Calculated properties

Q: What does evGW@r2SCAN give for Zn₂CdMgTe₄ (space group R3m, No. 160)?
A: The calculated largest spacing between adjacent energy levels near the Fermi level is 2.238 eV and the calculated HOMO-LUMO gap is 2.238 eV.

Task: estimate the hybrid DFT (HSE06) result for a neutral In-on-Al antisite defect (In_Al) in AlIn₃Sb₄ (space group Pm, No. 6) (32-atom simulation cell).
Answer: calculated largest spacing between adjacent energy levels near the Fermi level 0.642 eV and calculated HOMO-LUMO gap 0.642 eV

Task: estimate the DFT (r2SCAN) result for a neutral S vacancy (site 2 of 6) in Pb5Sn3S8 (space group Pmm2) (32-atom cell) (remark: doubtful: the cells may differ in a second way, such as a distortion that only some of them made, so their differences needn't come from the stated change).
Answer: calculated largest spacing between adjacent energy levels near the Fermi level 0.238 eV and calculated HOMO-LUMO gap 0.238 eV

Q: What does DFT (LDA) give for an atomically thin sheet of Mo₄TiS₈Se₂?
A: The calculated largest spacing between adjacent energy levels near the Fermi level is 0.860 eV and the calculated HOMO-LUMO gap is 0.084 eV.

Q: What does hybrid DFT (HSE06) give for Ti substituting for Ga (Ti_Ga) in zinc blende GaAs (space group F4̄3m, No. 216) (1 of 16 replaced) (remark: doubtful)?
A: The calculated largest spacing between adjacent energy levels near the Fermi level is 0.732 eV.
Measurements on undoped GaAs (sphalerite, F-43m) find a band gap of 1.43 eV (at Γ).

Q: What does hybrid DFT (HSE06) give for a neutral Al monovacancy (V_Al) (site 1 of 6) in Al₆GaScN₈ (space group Pm, No. 6) (32-atom simulation cell) (remark: doubtful: the cell, or its vacuum, may be too small for this result)?
A: The calculated largest spacing between adjacent energy levels near the Fermi level is 2.179 eV, the calculated HOMO-LUMO gap is 1.699 eV, the net magnetic moment of the simulation cell (spin only) is 1 μB and the largest single-site spin moment (m_max) is 0.626 μB.

Q: What does DFT-PBEsol give for Ga3AlP2As2 (space group Fmm2)?
A: The calculated largest spacing between adjacent energy levels near the Fermi level is 1.134 eV and the calculated HOMO-LUMO gap is 1.134 eV.

Task: estimate the HISS result for an atomically thin sheet of Ti₃ZrSe₈ (remark: doubtful).
Answer: calculated largest spacing between adjacent energy levels near the Fermi level 0.741 eV

Q: What does HSE12 give for Au substituting for Cd in CdCN2 (space group R-3m) (1 in 8) (remark: doubtful)?
A: The calculated largest spacing between adjacent energy levels near the Fermi level is 1.590 eV.

Q: What does HSEsol give for a sheet of ZnB2C8N8?
A: The calculated largest spacing between adjacent energy levels near the Fermi level is 6.858 eV and the calculated HOMO-LUMO gap is 6.858 eV.

Task: estimate the hybrid DFT (HSE06) result for Si substituting for N (Si_N) in TaNaN₂ (space group I4̄2d, No. 122) (1 of 16 replaced) (remark: doubtful).
Answer: calculated largest spacing between adjacent energy levels near the Fermi level 1.184 eV

Q: What does hybrid DFT (HSE06) give for a neutral Li interstitial (Liᵢ) in HgCd₆Se₇ (space group R3m, No. 160) (42-atom simulation cell)?
A: The calculated largest spacing between adjacent energy levels near the Fermi level is 0.900 eV and the calculated HOMO-LUMO gap is 0.000 eV.